DFT results

Compound; Space group; Functional; Calculated direct band gap [eV]; Calculated fundamental gap including spin–orbit effects [eV]
monoclinic LaGeS3; P21/c; hybrid DFT (HSE06); 3.13; 2.90